monoclinic hafnium zirconate (HfZrO4) (Pc), interstitial silver (Ag_{i}) diffusion, an ordered alloy, path: the lowest for long-range travel along one line, charge +2; r2SCAN (remark: not checked against measurements); migration barrier 1.66 eV
gas-phase dissociative ionization e⁻ + RhCp(CO)(NCMe) → Rh(CO)(NCMe)⁺ + Cp + 2 e⁻, NCMe: acetonitrile; r2SCAN-D4//ωB97X-D3(BJ) (remark: not checked against measurements; a ground state's spin is unsure); thermochemical threshold energy at 0 K 9.86 eV
dissociation of adsorbed Al(CH3)ClI into adsorbed AlClI and CH3 on the Al-terminated Al3Ti(110) surface; r2SCAN+rVV10//rev-vdW-DF2 (remark: this method puts whole depositions too far uphill); reaction energy (each species adsorbed separately) 0.36 eV
dissociation of MoSCl3⁻ into MoSCl2 and Cl⁻ in the gas phase; ωB97M-V//ωB97X-D3(BJ) (remark: not checked against measurements); dissociation energy at 0 K 2.96 eV
low-cristobalite SiO2 (101) facet terminated by single silanols at 4.9/nm², adsorbed product of the step O-Hf(MeCp)2(OMe)* + H2O → O-Hf(MeCp)(OH)(OMe)* + MeCpH (earlier: Hf(MeCp)2Me(OMe) binds at O-H and loses Me as CH4), coverage 0.61 per nm²; r2SCAN on r2SCAN+rVV10 geometries (remark: the product may have lower forms); shift of the vacuum level by the adsorbate (relative to the adsorbate-free surface) -0.66 eV
orthorhombic zirconium monosilicide (ZrSi) (Cmcm), off-center substitutional Cl at the Si site; PBEsol + defect scattering theory (remark: not checked against measurements); residual resistivity in the dilute limit (averaged over directions) 27.4 μΩ cm per at.%
amorphous indium gallium zinc oxide with an atomic ratio of In:Ga:Zn = 2:1:2, Ga atom (bonded to 4 O; to 5 O without the defect; 2.46 Å from the defect) at an O vacancy holding two H (charge 0; as two H on metals; the missing O was bonded to 1 In, 1 Ga and 2 Zn; nearest metals Zn at 2.0 Å, Zn at 2.0 Å, Ga at 2.5 Å, In at 2.8 Å and Zn at 3.1 Å); LAK on r2SCAN geometries (remark: such values missed their lab check; a learned potential made the glass; includes a lasting rearrangement of the glass); quadrupole coupling C_Q of ⁷¹Ga 43.4 MHz
gas-phase DEA reaction MoOF3 + e⁻ → MoF3 + O⁻; B2GP-PLYP-D3(BJ)//ωB97X-D3(BJ) (remark: not checked against measurements); thermochemical threshold energy at 0 K 4.81 eV